r2SCAN meta-GGA run on rhombohedral NaH3F4 (R-3c) finished: magnitude of the H quadrupole coupling constant = 0.146 MHz, highest zero-field quadrupole resonance frequency of the H nuclei = 0.112 MHz
r2SCAN meta-GGA run on tetragonal La2Rh3GaGe4 (P-4m2) finished: magnitude of the Ga quadrupole coupling constant = 19.4 MHz, highest zero-field quadrupole resonance frequency of the Ga nuclei = 9.71 MHz
r2SCAN meta-GGA run on orthorhombic MnCoAs2 (Pmc2_1) finished: magnitude of the Co quadrupole coupling constant = 18.0 MHz, highest zero-field quadrupole resonance frequency of the Co nuclei = 3.45 MHz
r2SCAN+rVV10 run on rhombohedral Ba8Sb3AsBr4 (R-3m) finished: magnitude of the As quadrupole coupling constant = 27.5 MHz, highest zero-field quadrupole resonance frequency of the As nuclei = 13.8 MHz
r2SCAN+rVV10 run on monoclinic C6H4BO2Br (C2/c) finished: magnitude of the O quadrupole coupling constant = 7.98 MHz, highest zero-field quadrupole resonance frequency of the O nuclei = 2.39 MHz, EFG tensor eigenvalue Vzz for Br = 48.4 ×10²¹ V/m², Br-site field-gradient asymmetry parameter = 0.21, magnitude of the Br quadrupole coupling constant = 361 MHz, highest zero-field quadrupole resonance frequency of the Br nuclei = 182 MHz
r2SCAN meta-GGA run on tetragonal Ca2Ir4GeP3 (P-4m2) finished: magnitude of the Ge quadrupole coupling constant = 43.8 MHz, highest zero-field quadrupole resonance frequency of the Ge nuclei = 7.31 MHz
r2SCAN meta-GGA run on trigonal SrMgAu2Ge2 (P-3m1) finished: magnitude of the Ge quadrupole coupling constant = 39.6 MHz, highest zero-field quadrupole resonance frequency of the Ge nuclei = 6.60 MHz
r2SCAN+rVV10 run on rhombohedral TiS2 (R-3m) finished: magnitude of the S quadrupole coupling constant = 2.23 MHz, highest zero-field quadrupole resonance frequency of the S nuclei = 1.11 MHz
r2SCAN meta-GGA run on tetragonal Ca2Cu4GeSb3 (P-4m2) finished: magnitude of the Ge quadrupole coupling constant = 71.9 MHz, highest zero-field quadrupole resonance frequency of the Ge nuclei = 12.0 MHz
r2SCAN+U run on triclinic BaV(PO4)2 (P-1) finished: magnitude of the V quadrupole coupling constant = 8.40 MHz, highest zero-field quadrupole resonance frequency of the V nuclei = 1.79 MHz, EFG tensor eigenvalue Vzz for P = -2.65 ×10²¹ V/m², P-site field-gradient asymmetry parameter = 0.81
r2SCAN+rVV10 run on triclinic C14H26Cl8Cu2N4O2 (P-1) finished: magnitude of the O quadrupole coupling constant = 7.40 MHz, highest zero-field quadrupole resonance frequency of the O nuclei = 2.07 MHz
r2SCAN+U run on thortveitite-type Ni2As2O7 finished: magnitude of the As quadrupole coupling constant = 118 MHz, highest zero-field quadrupole resonance frequency of the As nuclei = 59.2 MHz
r2SCAN meta-GGA run on trigonal AcSnSbO6 (P-31c) finished: magnitude of the Sb quadrupole coupling constant = 32.7 MHz, highest zero-field quadrupole resonance frequency of the Sb nuclei = 9.81 MHz, EFG tensor eigenvalue Vzz for O = -7.06 ×10²¹ V/m², O-site field-gradient asymmetry parameter = 0.97, magnitude of the O quadrupole coupling constant = 4.37 MHz, highest zero-field quadrupole resonance frequency of the O nuclei = 1.16 MHz
r2SCAN+rVV10 run on orthorhombic SrLaAuSe3 (Cmcm) finished: magnitude of the La quadrupole coupling constant = 12.0 MHz, highest zero-field quadrupole resonance frequency of the La nuclei = 2.55 MHz
r2SCAN meta-GGA run on trigonal Hf4InAlC2 (P-3m1) finished: magnitude of the Al quadrupole coupling constant = 18.7 MHz, highest zero-field quadrupole resonance frequency of the Al nuclei = 5.60 MHz
r2SCAN meta-GGA run on tetragonal Mg2InSn2 (P4/mbm) finished: magnitude of the In quadrupole coupling constant = 203 MHz, highest zero-field quadrupole resonance frequency of the In nuclei = 33.8 MHz, EFG tensor eigenvalue Vzz for Sn = 11.3 ×10²¹ V/m², Sn-site field-gradient asymmetry parameter = 0.81